DFT results

Compound  Case  Method  Remark  Result
hydroxylated (0001) slab of wurtzite ZnO (bridging OH: 5.6 nm⁻²)  Zn atom (in C2H5O3Zn; bonded to O, and to 2 O of the surface) of the adsorbed product of the step O-ZnEt* + O3 → O-Zn(OOOEt)* (earlier: ZnEt2 binds at O-H and loses Et as C2H6), adsorbate coverage of 0.92 per nm²  r2SCAN ΔSCF on r2SCAN+rVV10 geometries  not checked against measurements; the slab has an unscreened polarization field; the product may have lower forms  core-level Zn 2p3/2 binding-energy shift (relative to Zn bonded to 2 C in gaseous ZnEt2) -3.46 eV; initial-state part of the Zn 2p3/2 shift (relative to Zn bonded to 2 C in gaseous ZnEt2) -2.55 eV; final-state (screening) part of the Zn 2p3/2 shift (relative to Zn bonded to 2 C in gaseous ZnEt2) -0.91 eV
amorphous InGaZnO4 with 6.9 OH groups/nm²  surface Zn atom (bonded to 3 O, and to I of the adsorbate; 0.8 Å below the adsorbate-free surface's top heavy atom) beside reacted SiH2I2 (split into SiH2 (on O), I (on Zn) and I (on In)), adsorbate coverage of 0.86 per nm²  r2SCAN ΔSCF on r2SCAN+rVV10 geometries  its lab check passed, but had no case like this; one small patch, and a learned potential made the glass; the surface is metastable, as it has a lower form; other products may be lower  core-level Zn 2p3/2 binding-energy shift (relative to the substrate's own line) 0.51 eV; initial-state part of the Zn 2p3/2 shift (relative to the substrate's own line) 0.41 eV; final-state (screening) part of the Zn 2p3/2 shift (relative to the substrate's own line) 0.10 eV